DFT (r2SCAN) predicts that Zr4In2CO in P-3m1 has a mean Zr Bader volume of 15.5 Å^3, a mean In Bader volume of 27.8 Å^3, a mean C Bader volume of 14.6 Å^3 and a mean O Bader volume of 11.0 Å^3. r2SCAN+rVV10 predicts that Ac6US12 in R-3 has a mean Ac Bader volume of 25.0 Å^3, a mean U Bader volume of 17.7 Å^3 and a mean S Bader volume of 33.0 Å^3. DFT (r2SCAN) predicts that Cr2NiRu in I4/mmm has a mean Cr Bader volume of 10.4 Å^3, a mean Ni Bader volume of 12.4 Å^3 and a mean Ru Bader volume of 16.8 Å^3. DFT (r2SCAN) gives InAl in P2_1/m a mean In Bader volume of 24.7 Å^3 and a mean Al Bader volume of 17.8 Å^3. DFT (r2SCAN) gives MgPd4Au3 in I4/mmm a mean Mg Bader volume of 5.4 Å^3, a mean Pd Bader volume of 16.8 Å^3 and a mean Au Bader volume of 18.4 Å^3. DFT (r2SCAN) gives Ti4CoSi in P4/mcc a mean Ti Bader volume of 13.0 Å^3, a mean Co Bader volume of 18.3 Å^3 and a mean Si Bader volume of 20.5 Å^3. DFT (r2SCAN) gives HfPtZn11 in C2/m a mean Hf Bader volume of 16.5 Å^3, a mean Pt Bader volume of 20.4 Å^3 and a mean Zn Bader volume of 14.0 Å^3. DFT (r2SCAN) predicts that MgIn2Ga2 in P4/mbm has a mean Mg Bader volume of 8.5 Å^3, a mean In Bader volume of 26.6 Å^3 and a mean Ga Bader volume of 24.1 Å^3. DFT (r2SCAN) gives Ce2Ni3Si5 in Ibam a mean Ce Bader volume of 18.7 Å^3, a mean Ni Bader volume of 14.1 Å^3 and a mean Si Bader volume of 15.3 Å^3. DFT (r2SCAN) predicts that Ca2Mg3Rh2 in C2/m has a mean Ca Bader volume of 15.3 Å^3, a mean Mg Bader volume of 11.1 Å^3 and a mean Rh Bader volume of 44.2 Å^3. DFT (r2SCAN) gives Na3ZnH5 in I4/mcm a mean Na Bader volume of 9.6 Å^3, a mean Zn Bader volume of 16.7 Å^3 and a mean H Bader volume of 12.9 Å^3. r2SCAN+rVV10 predicts that In2S5 in Cc has a mean In Bader volume of 17.5 Å^3 and a mean S Bader volume of 26.0 Å^3. r2SCAN+rVV10 gives RbAg2SbS4 in P3_221 a mean Rb Bader volume of 26.4 Å^3, a mean Ag Bader volume of 23.4 Å^3, a mean Sb Bader volume of 19.2 Å^3 and a mean S Bader volume of 29.0 Å^3. DFT (r2SCAN) predicts that cuspidine-type Sr4Si2O7F2 has a mean Sr Bader volume of 17.2 Å^3, a mean Si Bader volume of 2.9 Å^3, a mean O Bader volume of 18.4 Å^3 and a mean F Bader volume of 15.3 Å^3. DFT (r2SCAN) gives Ca2ZnGe3 in Pmm2 a mean Ca Bader volume of 14.8 Å^3, a mean Zn Bader volume of 21.3 Å^3 and a mean Ge Bader volume of 27.5 Å^3. r2SCAN+rVV10 predicts that NaAg2SbCl6 in R3 has a mean Na Bader volume of 9.2 Å^3, a mean Ag Bader volume of 20.4 Å^3, a mean Sb Bader volume of 18.9 Å^3 and a mean Cl Bader volume of 30.0 Å^3. DFT (r2SCAN) predicts that NiTi2S4 in Fd-3m has a mean Ni Bader volume of 12.6 Å^3, a mean Ti Bader volume of 9.1 Å^3 and a mean S Bader volume of 22.2 Å^3. DFT (r2SCAN) predicts that Sr12Sn4N3 in P4/mmm has a mean Sr Bader volume of 22.1 Å^3, a mean Sn Bader volume of 61.5 Å^3 and a mean N Bader volume of 21.2 Å^3. DFT (r2SCAN) predicts that MnAs4 in C2/m has a mean Mn Bader volume of 12.3 Å^3 and a mean As Bader volume of 23.5 Å^3. DFT (r2SCAN) predicts that Sc2FeIn8 in P4/mmm has a mean Sc Bader volume of 13.2 Å^3, a mean Fe Bader volume of 15.1 Å^3 and a mean In Bader volume of 25.1 Å^3. DFT (r2SCAN) predicts that Cu5Zn2Ga2 in C2/m has a mean Cu Bader volume of 12.7 Å^3, a mean Zn Bader volume of 13.3 Å^3 and a mean Ga Bader volume of 14.3 Å^3. DFT (r2SCAN) predicts that FeRhSn4 in I422 has a mean Fe Bader volume of 13.6 Å^3, a mean Rh Bader volume of 18.9 Å^3 and a mean Sn Bader volume of 21.4 Å^3. DFT (r2SCAN) gives Sc3BSe6 in Cmc2_1 a mean Sc Bader volume of 11.2 Å^3, a mean B Bader volume of 7.1 Å^3 and a mean Se Bader volume of 29.3 Å^3. r2SCAN+U gives Ti2O3 (titanium(III) oxide) in Immm a mean Ti Bader volume of 8.2 Å^3 and a mean O Bader volume of 13.4 Å^3.